First-principles data

At the r2SCAN meta-GGA level, an As dangling bond (backed by two Ga and one As) with added F near the interface of Al2O3 on As-terminated GaAs(001) (1.2 Å into the GaAs from interface 2, the lower As-terminated (001) face of GaAs against Al2O3) (remark: one site in one model; one charge is only metastable; a lower structure may be missing; the passivant doesn't stay bonded at the defect; the defect moves or rebonds away from this site; its depth differs with its charge; the same calculation in HSE06 missed its lab check) shows a defect transition level (-1/-2) above EV of GaAs of -0.36 eV.